At the DFT (r2SCAN) level, ScIrTe [No. 216] shows a states at Fermi level with spin-orbit coupling of 0.00 per eV per atom. At the DFT (r2SCAN) level, vanadium monoboride (VB) [No. 141] shows a mean Bader charge (V) of 1.08 e and a mean Bader charge (B) of -1.08 e. At the r2SCAN+U shifted to the HSE06 gap level, Co<sub>2</sub>Fe<sub>3</sub>W(PO<sub>4</sub>)<sub>6</sub> [No. 146] shows a refractive index at 589 nm (across c) of 1.96 and a refractive index at 589 nm (along c) of 2.10. At the DFT (r2SCAN) level, VNi<sub>15</sub>Si<sub>4</sub> [No. 123] shows a field gradient Vzz (V) of 1.87 ×10²¹ V/m², a field gradient's asymmetry (V) of 0.00, a quadrupole coupling size (V) of 2.35 MHz and a highest NQR line (V) of 0.504 MHz.